First-principles data

According to r2SCAN, SrNiCu2Ga4 (R-3m) has an Im ε_inter at ħω = 0.5 eV of 38, an Im ε_inter at ħω = 0.75 eV of 28, an Im ε_inter at ħω = 1 eV of 28, an Im ε_inter at ħω = 1.25 eV of 20, an Im ε_inter at ħω = 1.5 eV of 15 and an Im ε_inter at ħω = 2 eV of 11.
According to r2SCAN, ScSn (I41/amd) has an Im ε_inter at ħω = 0.5 eV of 26, an Im ε_inter at ħω = 0.75 eV of 28, an Im ε_inter at ħω = 1 eV of 22, an Im ε_inter at ħω = 1.25 eV of 22, an Im ε_inter at ħω = 1.5 eV of 24 and an Im ε_inter at ħω = 2 eV of 26.
According to r2SCAN, ScPdZn (P-62m) has an Im ε_inter at ħω = 3 eV of 9.4 and an Im ε_inter at ħω = 5 eV of 8.4.
At the r2SCAN level, Pd5Zn (C2/m) shows an Im ε_inter at ħω = 0.5 eV of 104, an Im ε_inter at ħω = 0.75 eV of 63, an Im ε_inter at ħω = 1 eV of 43, an Im ε_inter at ħω = 1.25 eV of 32, an Im ε_inter at ħω = 1.5 eV of 26 and an Im ε_inter at ħω = 2 eV of 17.
According to r2SCAN, Li3Ni4Ge4 (I-43m) has an Im ε_inter at ħω = 3 eV of 10 and an Im ε_inter at ħω = 5 eV of 5.5.
At the r2SCAN level, TiCu7Al5 (Imm2) shows an Im ε_inter at ħω = 0.5 eV of 99, an Im ε_inter at ħω = 0.75 eV of 56, an Im ε_inter at ħω = 1 eV of 36, an Im ε_inter at ħω = 1.25 eV of 30, an Im ε_inter at ħω = 1.5 eV of 28 and an Im ε_inter at ħω = 2 eV of 22.
At the r2SCAN level, SrLa3In4 (P4/mmm) shows an Im ε_inter at ħω = 3 eV of 7.8 and an Im ε_inter at ħω = 5 eV of 4.6.
At the r2SCAN level, HfTi2SnC (P4/mmm) shows an Im ε_inter at ħω = 3 eV of 17 and an Im ε_inter at ħω = 5 eV of 11.
At the r2SCAN level, Ga7Al2 (P-31m) shows an Im ε_inter at ħω = 3 eV of 3.6 and an Im ε_inter at ħω = 5 eV of 0.77.
According to r2SCAN, Sr2Ag2Al (Fdd2) has an Im ε_inter at ħω = 3 eV of 3.9 and an Im ε_inter at ħω = 5 eV of 3.6.
At the r2SCAN level, Ga6Al (P4/mmm) shows an Im ε_inter at ħω = 0.5 eV of 151, an Im ε_inter at ħω = 0.75 eV of 103, an Im ε_inter at ħω = 1 eV of 89, an Im ε_inter at ħω = 1.25 eV of 82, an Im ε_inter at ħω = 1.5 eV of 75 and an Im ε_inter at ħω = 2 eV of 28.
According to r2SCAN, MgZr2Cu (P4mm) has an Im ε_inter at ħω = 3 eV of 11 and an Im ε_inter at ħω = 5 eV of 7.4.